compound; space group; case; method; remark; result
CsCrSO6; P312; spins parallel; GAM; -; magnetic moment 0.1 μB/atom
monoclinic Nb2Sn3S10; No. 12; strained +1.5% in shear between [010] and [100]; optB88-vdW; doubtful; electron effective mass 0.88 m_e